Calculated properties

1. Ba5CuC2O2 (space group C2/m): r2SCAN (remark: the magnetic order is undecided) net magnetic moment 0.03 μB/atom
2. Ge1 Si1 Te3 (space group P-31m, trigonal), no spin: r2SCAN+rVV10 formation energy -0.07 eV/atom
3. Ag1 Cr4 In1 S8 (space group F-43m, cubic), (111)-oriented surface: r2SCAN (remark: may be polar) surface energy 0.88 J/m2
4. LuIrO4 (space group P21/c): r2SCAN volume 11.8 Å³/atom
5. C1 Ge1 Zn1 (space group R-3m, rhombohedral): r2SCAN formation energy 0.49 eV/atom
6. Pb2Mo2O(P2O7)2 (space group P-1): r2SCAN+U bulk modulus 35 GPa
7. InAlSn (space group P3): r2SCAN density 5.40 g/cm³
8. Ni3 O5 Si1 (space group R-3, rhombohedral): r2SCAN+U formation energy -1.72 eV/atom